Calculated properties

compound & system & method & remark & result \\
\hline
SiHOC(CF3)(CHC(CF3)(O)) adsorbed on the Cu (111) facet & - & rev-vdW-DF2 & - & r(Si–H) within the adsorbate 1.50 Å; longest C-F bond length in the adsorbate 1.37 Å \\
[CH3][N]1[SiH]2[N]([CH3])[C]12[CH3] adsorbed on Ir(111) & - & rev-vdW-DF2 & a pose with a barely broken bond is lower; some starts fell apart, so it may be short-lived & r(Si–H) within the adsorbate 1.49 Å; r(Si–C) within the adsorbate 2.33 Å; C–C bond length in the adsorbate 1.52 Å \\
SiH3Cl adsorbed on Si-terminated CoSi2(111) precovered with 16.1 Si per nm² & 1.12 nm² cell & rev-vdW-DF2 & - & r(Si–H) within the adsorbate 1.49 Å; r(Si–Cl) within the adsorbate 2.08 Å \\
SiH3Br adsorbed on Si-terminated C54-TiSi2(111) precovered with 17.6 Si per nm² & 1.36 nm² cell & rev-vdW-DF2 & the surface itself rearranges; the layer rearranges into a lower form than its reference; the layer has a lower arrangement that the search missed; the search may have missed a lower arrangement of the layer & r(Si–H) within the adsorbate 1.49 Å; r(Si–Br) within the adsorbate 2.25 Å \\